Within r2SCAN+rVV10, Tl3Cr2USe6 [C2/m, No. 12] is found to have a total magnetic moment per atom of 0.75 μ_B/atom.